Computed values

o-hafnium oxide (space group Pca2_1), Ta dopant on a Hf site next to a H interstitial defect, charge -3, spin 1/2, about C1 symmetry, nucleus: Hf with 7 O at 2.06 to 2.19 Å, 3.48 Å from the atom with the most spin by PBEsol on HSE06 geometries (remark: hardly checked against measurements for such a metal; the electron may be partly the host's own; the isotropic part lacks core polarization) => isotropic ¹⁷⁷Hf hyperfine coupling a 13.9 MHz, axial ¹⁷⁷Hf hyperfine coupling b (A∥ = a + 2b) -0.51 MHz
HfZrO4 (space group Pc), Sr on Hf's site next to Y on Hf's site, polar orthorhombic phase, Hf and Zr in alternate (001) planes, charge 0, spin 1/2, about C1 symmetry, nucleus: Hf with 7 O at 1.96 to 2.25 Å, 3.14 Å from the atom with the most spin by DD-PBE0 on HSE06 geometries (remark: a lower, rearranged state exists; the isotropic part lacks core polarization) => isotropic ¹⁷⁷Hf hyperfine coupling a -5.32 MHz, axial ¹⁷⁷Hf hyperfine coupling b (A∥ = a + 2b) -0.14 MHz